Calculated properties

crystal, symmetry, system, functional, remark, result
Ag₂CaGeSi, I4mm, "neutral Ge antisite on the Si site, vs. pure elements, 25 atoms/cell", GGA-PBEsol, -, E_form 0.01 eV
Cs2NbCl4I2, I4/mmm, "(100) surface, 7.7 Å film", optB88-vdW, doubtful, work function 4.55 eV
A15 Nb₃Pt, Pm3̄n, "Mo-for-Pt substitution, 1 out of 8", HSE, -, energy of substitution 1.06 eV
Ba-Mn-Al compound BaMn₂Al₉, P6/mmm, -, HSE, doubtful, single-crystal elastic constant C44 59.43 GPa; νH 0.186